Calculated properties

- AlCu₅O₄ in P-1: r²SCAN max. atomic moment 0.60 μ_B, spontaneous magnetization 0.00 T, absolute DOS spin polarization at EF 4 %, energy of the lowest non-ferromagnetic order relative to the ferromagnetic state -37 meV per magnetic atom
- PdNi₃Cr₃ in Cmcm: r²SCAN (remark: the magnetic order is undecided) max. atomic moment 2.94 μ_B, spontaneous magnetization 0.00 T, absolute DOS spin polarization at EF 0.00 %
- MnCoNaRbSe₃ in C2/m: r²SCAN max. atomic moment 4.09 μ_B, spontaneous magnetization 0.00 T, energy of the lowest non-ferromagnetic order relative to the ferromagnetic state -186 meV per magnetic atom
- VScCoS₄ in C2/m: r2SCAN+rVV10 max. atomic moment 2.14 μ_B, spontaneous magnetization 0.00 T, absolute DOS spin polarization at EF 0.00 %, energy of the lowest non-ferromagnetic order relative to the ferromagnetic state -123 meV per magnetic atom
- CuPd2F6 in Pbca: r²SCAN max. atomic moment 1.35 μ_B, spontaneous magnetization 0.00 T, energy of the lowest non-ferromagnetic order relative to the ferromagnetic state -74 meV per magnetic atom
- CaMn2N2 in P-3m1: r²SCAN max. atomic moment 3.45 μ_B, spontaneous magnetization 0.00 T, energy of the lowest non-ferromagnetic order relative to the ferromagnetic state -461.6 meV per magnetic atom
- RuMn₃Sc₂ in P6₃/mmc: GGA-PBEsol (remark: the magnetic order is undecided) max. atomic moment 0.82 μ_B, spontaneous magnetization 0.11 T, absolute DOS spin polarization at EF 5 %, energy of the lowest non-ferromagnetic order relative to the ferromagnetic state -4 meV per magnetic atom
- Ni₃GeS₅ in R-3m: r2SCAN+rVV10 (remark: the magnetic order is undecided) max. atomic moment 1.42 μ_B, spontaneous magnetization 0.08 T
- Mg2ZrAu in P3: r²SCAN (remark: the magnetic order is undecided) max. atomic moment 0.15 μ_B, spontaneous magnetization 0.01 T, absolute DOS spin polarization at EF 2 %, energy of the lowest non-ferromagnetic order relative to the ferromagnetic state 1 meV per magnetic atom
- OsTi₄La₅O₁₈ in R3: r2SCAN+U max. atomic moment 1.24 μ_B, spontaneous magnetization 0.00 T, energy of the lowest non-ferromagnetic order relative to the ferromagnetic state -58.4 meV per magnetic atom
- NpPd2Sb in P4/mmm: r2SCAN+rVV10 max. atomic moment 3.68 μ_B, spontaneous magnetization 0.59 T, absolute DOS spin polarization at EF 10 %, energy of the lowest non-ferromagnetic order relative to the ferromagnetic state 11 meV per magnetic atom
- WVS₈ in P1: r2SCAN+D4 max. atomic moment 0.64 μ_B, spontaneous magnetization 0.00 T, energy of the lowest non-ferromagnetic order relative to the ferromagnetic state -18 meV per magnetic atom
- U3N5 in C2/c: r²SCAN max. atomic moment 0.93 μ_B, spontaneous magnetization 0.31 T, absolute DOS spin polarization at EF 100 %, energy of the lowest non-ferromagnetic order relative to the ferromagnetic state 11 meV per magnetic atom
- VNiC in P-1: r²SCAN (remark: the magnetic order is undecided) max. atomic moment 0.84 μ_B, spontaneous magnetization 0.26 T, absolute DOS spin polarization at EF 38 %, energy of the lowest non-ferromagnetic order relative to the ferromagnetic state 0.0 meV per magnetic atom
- BePd₂IrMn₂ in Pm: r²SCAN max. atomic moment 3.70 μ_B, spontaneous magnetization 0.03 T, absolute DOS spin polarization at EF 16 %, energy of the lowest non-ferromagnetic order relative to the ferromagnetic state -147.1 meV per magnetic atom
- Mn2IrPd in I4/mmm: r²SCAN max. atomic moment 3.89 μ_B, spontaneous magnetization 0.00 T, absolute DOS spin polarization at EF 0.00 %, energy of the lowest non-ferromagnetic order relative to the ferromagnetic state -251 meV per magnetic atom
- MoZrBa₂O₆ in I4/mmm: r2SCAN+U max. atomic moment 1.07 μ_B, spontaneous magnetization 0.00 T, energy of the lowest non-ferromagnetic order relative to the ferromagnetic state -49 meV per magnetic atom
- Ti2RuO6 in Pmn21: r2SCANh max. atomic moment 1.07 μ_B, spontaneous magnetization 0.00 T
- Cu₅Co₁₃Y₆ in R-3m: r²SCAN (remark: the magnetic order is undecided) max. atomic moment 1.64 μ_B, spontaneous magnetization 0.51 T, absolute DOS spin polarization at EF 22 %, energy of the lowest non-ferromagnetic order relative to the ferromagnetic state 3 meV per magnetic atom
- Cu₂Ni₆Co₂H₅ in P-3m1: GGA-PBEsol max. atomic moment 1.67 μ_B, energy of the lowest non-ferromagnetic order relative to the ferromagnetic state -7 meV per magnetic atom
- Bi₂MnCa₅N₂ in P4/mmm: r2SCAN+rVV10 max. atomic moment 3.65 μ_B, spontaneous magnetization 0.00 T, energy of the lowest non-ferromagnetic order relative to the ferromagnetic state -156.9 meV per magnetic atom
- RuAg₄O₅ in P-1: r²SCAN max. atomic moment 1.30 μ_B, spontaneous magnetization 0.00 T, energy of the lowest non-ferromagnetic order relative to the ferromagnetic state -64 meV per magnetic atom
- DyYbHf in P-3: r²SCAN (remark: 4f moments left out; the magnetic order is undecided) max. atomic moment 0.24 μ_B, spontaneous magnetization 0.00 T, absolute DOS spin polarization at EF 0.00 %, energy of the lowest non-ferromagnetic order relative to the ferromagnetic state 0.0 meV per magnetic atom
- TaMn7Ni8As8 in R3m: r²SCAN max. atomic moment 3.98 μ_B, spontaneous magnetization 0.97 T, absolute DOS spin polarization at EF 98 %, energy of the lowest non-ferromagnetic order relative to the ferromagnetic state 30 meV per magnetic atom